Computed values

Q: What does PBEsol on r²SCAN geometries give for a substitutional W atom in Ag (No. 225)?
A: The magnetic moment on the W atom is 0.71 Bohr magnetons.

Task: estimate the rev-vdW-DF2 result for the formation of one gas-phase V2F10 molecule from 2 formula units of solid VF5 (chain structure, space group Pnma, 8 formula units per primitive cell) (remark: this method missed its lab check on differences between like compounds; this functional's sublimation energies depend on the pseudopotentials).
Answer: enthalpy of sublimation at 298 K 56.6 kJ mol⁻¹

Task: estimate the DD-PBE0 on HSE06 geometries result for Ba on Hf's site next to a vacancy of O in monoclinic HfO2 (P21/c) (charge +1, spin 1/2, on the O site with 3 Hf at a mean 2.08 Å, about C1 symmetry, nucleus: Hf with 7 O at 2.06 to 2.25 Å, 3.39 Å from the atom with the most spin) (remark: this charge is never the stable one; the isotropic part lacks core polarization).
Answer: ¹⁷⁷Hf isotropic hyperfine parameter a_iso -5.60 MHz and axial part (A∥ − A_iso)/2 of the ¹⁷⁷Hf hyperfine tensor -0.12 MHz

Q: What does ωB97M-V//ωB97X-D3(BJ) give for gaseous YCp2Br (name: bromobis(cyclopentadienyl)yttrium)?
A: The change in cation energy upon geometry optimization from the neutral structure is -0.29 eV and the energy of the relaxed anion relative to the anion at the neutral geometry is -0.12 eV.

Q: What does r²SCAN ΔSCF on r²SCAN+rVV10 geometries give for an O atom (bonded to C, and to Pd of the surface) of intact adsorbed Mo(CO)6 on pristine Pd(111) (adsorption density 0.95 nm⁻²) (remark: not checked against measurements; at best metastable, as a reacted form is lower)?
A: The O 1s XPS chemical shift (work function of the adsorbate-free surface added) from O bound to C in gas-phase molybdenum hexacarbonyl is -3.75 eV, the initial-state part of the O 1s shift (relative to O bonded to C in gaseous hexacarbonylmolybdenum, after adding the adsorbate-free surface's work function) is -0.69 eV and the final-state (screening) part of the O 1s shift (relative to O bonded to C in gaseous hexacarbonylmolybdenum, after adding the adsorbate-free surface's work function) is -3.06 eV.

Q: What does r²SCAN on HSE06 geometries give for Mg on Si's site in 3C-SiC (F-43m) (3C polytype, charge +1, spin 3/2, about Td symmetry, nucleus: C with 3 Si at 1.86 Å and 1 Mg at 2.13 Å, with the most spin, mean of 4 alike) (remark: in a test radical the isotropic part was over 25% off the all-electron value)?
A: The A_iso(¹³C) is 21.5 MHz and the axial component b of the carbon-13 hyperfine tensor (A∥ = a + 2b) is 13.8 MHz.

Task: estimate the PBEsol on r²SCAN geometries result for Cr in solid solution in Ta (No. 229) (remark: the same calculation in r2SCAN missed its lab check).
Answer: activation energy for interstitial diffusion at equilibrium, referenced to the most stable site 3.62 eV

Task: estimate the ωB97M-V/SMD//B3LYP-D4 result for the aqueous-phase F⁻ + SiH3-SiH3 step cleaving the Si-Si bond (cluster representation of silicon) (+1 explicit H2O, [etchant] = 1 M, associative route) (remark: this method missed its lab check; with so few waters the separated reactants lie too high, so the etchant seems too reactive).
Answer: electronic energy of the pre-reaction complex with respect to the separated reactants -19.0 kJ mol⁻¹, ΔE‡_el (separated reactants → TS1, Si-F bond formation) -23.7 kJ mol⁻¹, electronic energy of formation of the first intermediate (adduct) from the isolated reactants -26.8 kJ mol⁻¹, electronic energy change from the isolated reactants to the second intermediate (bond cleaved, center bearing a new group) 9.0 kJ mol⁻¹, electronic energy of the third intermediate relative to the separated reactants, with the bond broken and a new group on the center -0.5 kJ mol⁻¹ and electronic energy of the fourth transition state (hydrogen transfer) relative to the isolated reactants 7.6 kJ mol⁻¹

Task: estimate the RPBE//rev-vdW-DF2 result for H2O on PF3/Rh(111) at a precoverage of 3.0 PF3/nm² (surface cell area 1.01 nm²) (remark: the same calculation in rev-vdW-DF2 missed its lab check on clean surfaces).
Answer: E_ad (negative = bound) -0.10 eV and change in E_ads with respect to the pristine surface (positive = less strongly bound) -0.02 eV

Task: estimate the DD-PBE0 on r²SCAN geometries result for an Co atom inserted into amorphous HfAl2O5 (total charge +1, E_F halfway between the band edges, sample mean over cells with the metal at each cell's lowest-energy site) (remark: not checked against measurements; a learned potential made the glass).
Answer: dissolution energy with respect to a free Co atom -3.02 eV

Task: estimate the RPBE on rescaled r²SCAN geometries result for a suspended (112)-oriented film, 0.68 nm in thickness, of NbAs (No. 109) (asymmetric slab of 6 atomic layers, ordered F adlayer of 3.2 atoms/nm² on the Nb-terminated top surface, T = 300 K, transport along [1-10]) (remark: not checked against measurements; functionals differ widely on its moments; very sensitive to the Fermi level).
Answer: conductance per unit width in the ballistic limit 1.25 G₀/nm, ballistic conductance normalised to cross-sectional area 0.142 ×10¹⁵ S/m², ballistic conductance per unit area normalised by its bulk value 2.36, (σ/τ)/(σ/τ)_bulk at equal constant τ 0.955 and G↑/(G↑ + G↓) in the ballistic limit (↑ = majority spin) 52 %

Task: estimate the binary-encounter-Bethe (BEB) theory on G0W0 levels//ωB97X-D3(BJ) result for gaseous Si(OMe)2(OtBu) (name: (tert-butoxo)dimethoxosilicon) (remark: not checked against measurements).
Answer: ⟨σ_ion v⟩ for Maxwellian electrons at kT_e = 2 eV 5.8e-16 m³/s, ⟨σ_ion v⟩ for Maxwellian electrons at kT_e = 3 eV 4.5e-15 m³/s, ⟨σ_ion v⟩ for Maxwellian electrons at kT_e = 5 eV 3.1e-14 m³/s and ⟨σ_ion v⟩ for Maxwellian electrons at kT_e = 10 eV 1.7e-13 m³/s